Simulation summary

Formula & Symmetry & Theory & Mean Bader charge (Mn) [e] & Mean Bader charge (Si) [e] \\
\hline
Mn₂Si & Immm, no. 71 & DFT (r2SCAN) & 0.30 & -0.60 \\